The reaction B-O + H2O → B-OH + H-O of one molecule with one B-O bond in borophosphosilicate glass (BPSG) with 3 B and 2 P atoms per 14 Si atoms (Si28B6P4O75 cell) (single representative site, bond length 1.35 Å, bond angle 142° at the leaving O, nearest neighbors 3 O for the attacked B and 1 B and 1 Si for the leaving O) was studied in r2SCAN on r2SCAN+rVV10 geometries (remark: not checked against measurements; the glass is a bond-switching model), where its energy of the molecule beside the bond before it reacts (relative to the free gas and the empty glass) equals -0.38 eV. Within PBEsol on rescaled r2SCAN geometries, a freestanding (110) thin film (t = 1.21 nm) of cubic rhodium (space group Fm-3m) (9 atomic planes, ordered array of 9.8 O adatoms per nm² on the upper surface) (remark: functionals differ widely on its moments) is found to have a density of states at the Fermi level (per atom of the conductor) of 1.59 states/(eV atom). Within transition-state theory on r2SCAN+rVV10, the reaction N-H* + Ru(EtCp)2 → N-Ru(EtCp)* + EtCpH (Ru(EtCp)2 = bis(ethylcyclopentadienyl)ruthenium) at a full inhibitor layer of benzotriazole (bound by benzotriazole + NH2* → C6H4N3* + NH3; 3.4 per nm²) on non-crystalline Si3N4 with 4.3 surface NH2 and 4.3 surface NH per square nanometer (supercell area 1.16 nm², p_gas = 10 Pa) (remark: not checked against measurements; a structure isn't fully relaxed; from a constrained structure, not a true saddle; its edge-sharing tetrahedra may be unusually reactive; one patch of a glass that a learned potential made; the slab has a lower form; with estimated vibrations) is found to have a Arrhenius activation energy of the reaction from the adsorbed state (250 °C) of 6.38 eV, a log10 of the prefactor of the reaction from the adsorbed state in s⁻¹ (250 °C) of 12.9, a log10 of the rate constant of the reaction from the adsorbed state in s⁻¹ (250 °C) of -48.5 and a log10 of the reaction probability per collision (250 °C) of -61.1. Within rev-vdW-DF2, CH3CCH adsorbed on Ir(111) is found to have a shortest bond from adsorbate C to surface Ir of 2.03 Å, a C-H bond length within the adsorbate of 1.10 Å and a longest C-C bond length within the adsorbate of 1.50 Å. Within B2GP-PLYP-D3(BJ)//ωB97X-D3(BJ), OH⁻ formation from gaseous CoO(OH) by electron-induced ion-pair dissociation, leaving CoO⁺ (remark: not checked against measurements) is found to have a thermochemical threshold energy at 0 K of 10.91 eV. The reaction Zn* + 2 F* + 2 Hacac(g) → Zn vacancy + Zn(acac)2(g) + 2 HF(g) at a top Zn atom (originally bonded to 5 F) on ZnF2(110) (1.65 nm² cell) was studied in RPBE//r2SCAN+rVV10 (remark: r2SCAN+rVV10 missed its lab check on which materials etch), where its overall reaction energy per atom removed equals 1.30 eV. antiparallel bilayer SnS2 sliding from AbC AcB to AbC BaC stacking (P_⊥ = 2 GPa, sites bottom → top, anions uppercase) was studied in optB86b-vdW (remark: not checked against measurements; sensitive to the choice of valence shells), where its energy of a shear domain wall (Frenkel-Kontorova model) equals 1.067 eV/nm, its energy of a tensile domain wall (Frenkel-Kontorova model) equals 1.728 eV/nm and its width of a tensile domain wall (Frenkel-Kontorova model) equals 3.94 nm. Within transition-state theory on rev-vdW-DF2//r2SCAN+rVV10, the reaction [C2H3O2]* + Ta(NMe2)5 → NMe2* + [C2H3O2]Ta(NMe2)4 (Ta(NMe2)5 = pentakis(dimethylamido)tantalum) at a full inhibitor layer of acetic acid (bound by AcOH + OH* → C2H3O2* + H2O; 3.4 per nm²) on a-SiO2 with a surface OH coverage of 4.1 per nm² (supercell area 1.45 nm², p_gas = 10 Pa) (remark: not checked against measurements; from a constrained structure, not a true saddle; one patch of a glass that a learned potential made; the slab has a lower form; with estimated vibrations) is found to have a log10 of the net rate per site in s⁻¹, ignoring competing reactions (150 °C) of -27.0, a log10 of the net rate per site in s⁻¹, ignoring competing reactions (250 °C) of -22.8 and a log10 of the net rate per site in s⁻¹, ignoring competing reactions (350 °C) of -19.9. Within r2SCAN+rVV10, the reaction Zr-O + NH3 → Zr-NH2 + H-O of one molecule with one Zr-O bond in amorphous ZrO2 (at one 2.18 Å bond picked for a low product, with the attacked Zr bonded to 6 O, and the leaving O to 4 Zr at angles of 100°, 103° and 106° to the bond) (remark: this method missed its lab check on reaction energies; a learned potential made the glass; other bonds change too; the search is unsure in glasses with a metal; the attacked bond doesn't fully break) is found to have a reaction energy (from the free gas and the empty glass, negative if favourable) of -0.21 eV. The Zn(Si)–v(Si) pair in diamond cubic silicon (space group Fd-3m) (charge -2, spin 1, about C3v symmetry, nucleus: Si with 3 Si at 2.37 Å, with the most spin, mean of 3 alike) was studied in DD-PBE0 on HSE06 geometries (remark: the isotropic part lacks core polarization), where its isotropic ²⁹Si hyperfine coupling a equals -215 MHz and its axial ²⁹Si hyperfine coupling b (A∥ = a + 2b) equals -15.8 MHz. Within r2SCAN-D4//ωB97X-D3(BJ), the gas-phase dissociative electron attachment e⁻ + TiCl2(NEtMe) → TiCl(NEtMe) + Cl⁻ (remark: not checked against measurements) is found to have a thermochemical threshold energy at 0 K of 1.40 eV. Within r2SCAN+rVV10, MoCl5 adsorbed on Ru(0001), with a full layer of H in fcc hollows (1.01 nm² cell) (remark: not checked against measurements; crowded by its periodic images; the adsorbed molecule is an ion) is found to have a molecular adsorption energy (negative if bound) of -0.83 eV. Within DFT-LDA, antipolar o-HfO2 (Pbca) with Ti substituted at 6.25% of the cation sites (epitaxial constraint: polar phase (111), biaxial strain 0%, orientation of lowest energy for this phase, 1 SQS, Hf30Ti2O64) (remark: not checked against measurements) is found to have an energy relative to the polar Pca21 film of -16.4 meV per formula unit. Within HSE06 on r2SCAN+rVV10 geometries, zinc-blende-type AlN alloyed with Yb at a cation fraction of 4.17% (zero external stress, random alloy modelled by one Al46Yb2N48 SQS) (remark: this method missed its lab check; 4f levels left out) is found to have a calculated band gap (counting any defect levels) of 4.45 eV. Within HSE06-D3(BJ)//r2SCAN+rVV10, the reaction O-Sn(NMe2)3* + H2O → O-Sn(NMe2)2(OH)* + HNMe2 (co-reactant's ligand exchange; following O-H* + Sn(NMe2)4 → O-Sn(NMe2)3* + HNMe2; the grafted Sn is bonded to one O and one OH of the surface) on hydroxylated rutile SnO2(110), with 4.7 terminal OH and 4.7 bridging OH per nm² (1.29 nm² cell) (remark: not checked against measurements; includes a rearrangement after desorption; other bonds change too; sensitive to the slab's thickness) is found to have a desorption energy of the gaseous product of -0.63 eV. Within HSE06 hybrid DFT, H interstitial near the m-ZrO2(001)/a-SiO2 interface (4.7 Å beyond interface 1 into m-ZrO2, bonded neighbors 1 O at defect charge +1 and 3 Zr at defect charge -1) (remark: one site in one model; shallow levels aren't counted) is found to have a stable charge with the Fermi level at the VBM of monoclinic ZrO2 of 1 e and a stable charge with the Fermi level at the CBM of monoclinic ZrO2 of -1 e. Within HSE06 on r2SCAN geometries, an In atom (bonded to 6 O; to 5 O without the defect; 3.42 Å from the defect) at interstitial H (charge -1; as a hydroxyl; nearest metals Ga at 2.3 Å, In at 2.7 Å, In at 2.7 Å, Zn at 3.1 Å and In at 3.2 Å) in amorphous In-Ga-Zn oxide (In:Ga:Zn = 3:1:2) (remark: such values missed their lab check, which had only other elements; a learned potential made the glass; metals trap two of the electrons, and in HSE06 such forms are almost never as stable as charge +1; includes a lasting rearrangement of the glass) is found to have a quadrupole coupling C_Q of ¹¹⁵In of 149 MHz. a single Co adatom on one layer of pseudomorphic W on Mo(110) was studied in r2SCAN+rVV10 (remark: functionals disagree on its spin; the added element's arrangement is assumed), where its distance to the nearest W atom (at its lowest site) equals 2.39 Å, its height above the clean surface's outermost atom (at its lowest site) equals 1.77 Å, its Bader charge (at its lowest site) equals -0.23 e and its magnitude of its Hirshfeld spin moment (at its lowest site) equals 1.91 μB. The reaction Si-Si + HF → Si-F + H-Si of one molecule with one Si-Si bond in non-crystalline SiOₓ of composition x = 1.75 (Si40O70 cell) (one bond selected for low TS energy, r = 2.37 Å, CN(attacked Si) = 3 O + 1 Si, CN(leaving Si) = 3 O + 1 Si, angles to the bond at the leaving atom 107°, 110° and 112°) was studied in r2SCAN on r2SCAN+rVV10 geometries (remark: barely checked against measurements; the glass is a bond-switching model; other bonds change too; probably about 0.2 eV too low, to judge by coupled cluster on molecules; the highest of 2 saddles; a higher saddle may lie on the way), where its transition-state energy (relative to the free gas and the empty glass) equals 1.13 eV and its activation barrier (from the molecule's lowest state beside the bond) equals 1.51 eV. Within r2SCAN meta-GGA, an O atom (bonded to 2 In and 1 Ga; 3.93 Å from the defect) at an O vacancy holding one H (charge +1; as H on metal; the missing O was bonded to 1 In and 3 Zn; nearest metals Zn at 1.9 Å, Zn at 1.9 Å, Zn at 2.3 Å, In at 2.4 Å and Ga at 3.6 Å) in amorphous InGaZnO4 (cooled at 270 K/ps) (remark: not checked against measurements; a learned potential made the glass; without the cell's charged background, about 0.2 eV higher per unit of positive charge; with the core hole its sign may differ) is found to have an initial-state O 1s binding-energy shift (relative to its element's mean in the defect-free film) of 0.16 eV and an initial-state O 1s binding-energy shift (relative to the same atom without the defect) of 0.02 eV. Within ωB97M-V//ωB97X-D3(BJ), the gas-phase dissociative ionization e⁻ + ZnCl(OiPr) → Zn(OiPr)⁺ + Cl + 2 e⁻ (remark: not checked against measurements) is found to have a thermochemical threshold energy at 0 K of 12.57 eV. the gas-phase dissociation PhPO3H2 → C6H6O2P (SMILES O=[P](O)c1ccccc1) + OH (parent molecule: phenylphosphonic acid) was studied in B2GP-PLYP-D3(BJ)//ωB97X-D3(BJ) (remark: not checked against measurements), where its bond dissociation energy at 0 K equals 4.98 eV. Within HSE06 (partly with r2SCAN force constants) + T-matrix and Boltzmann transport, Co on Ga's site in zinc-blende GaAs (space group F-43m) (charge -1, 3 unpaired electrons, no free-carrier scattering, 1e20 defects/cm³) (remark: the same calculation in r2SCAN missed its lab check on dopants that give free carriers; the defect's scattering is probably a little low; leaves out scattering by the defect's spin or reorientation; the change in the bonds probably reaches beyond the atoms calculated) is found to have a lattice thermal conductivity at 300 K (free paths limited by boundaries to 20 nm) of 7.07 W/(m K), a lattice thermal conductivity at 300 K (free paths limited by boundaries to 100 nm) of 15.8 W/(m K) and a lattice thermal conductivity at 300 K (free paths limited by boundaries to 1000 nm) of 29.3 W/(m K). Within r2SCAN+rVV10//rev-vdW-DF2, splitting of chemisorbed CHC into adsorbed C2 and a hydrogen adatom on Al-terminated Al3Ti(110) (remark: not checked against measurements) is found to have a reaction energy (each species adsorbed separately) of 0.54 eV.